Crystal & Symmetry & Method & Formation energy from the elements [eV atom⁻¹] \\
\hline
ZnGaCN$_3$ & P6$_3$mc, No. 186 & r2SCAN+rVV10 & -0.12 \\